According to r2SCAN, a (1 0 1) slab of V2CuO6 [P-1, No. 2] (O-terminated, with 2 O beneath, from the bulk band edges) has an electron affinity (EA) of 6.12 eV.

At the r2SCAN with HSE06 band edges level, the point defect Ti_Ta in TaInSr2O6 [I4/m, No. 87] (remark: further charges may be stable; The perfect crystal gains by a distortion that a defect or a carrier set off in another calculation, so it is probably unstable at 0 K, and these numbers are for the undistorted form) shows a (0/1-) thermodynamic transition level above the valence band edge of 1.19 eV, a (0/1-) thermodynamic transition level below the conduction band edge of 4.71 eV, a (1-/2-) thermodynamic transition level above the valence band edge of 5.42 eV and a (1-/2-) thermodynamic transition level below the conduction band edge of 0.48 eV.

At the r2SCAN+rVV10 with HSE06 band edges level, the point defect N_Te in Cd8Te7Se [F-43m, No. 216] (4a position with (x, y, z) = (0, 0, 0)) shows a (0/1-) thermodynamic transition level above the valence band edge of 0.08 eV and a (0/1-) thermodynamic transition level below the conduction band edge of 1.32 eV.

According to r2SCAN+rVV10 with HSE06 band edges, the point defect S_Sn in SnGeS3 [P2_1/c, No. 14] (remark: further charges may be stable) has a FWHM at room temperature of the luminescence from electron capture by a centre of charge +1 of 0.38 eV.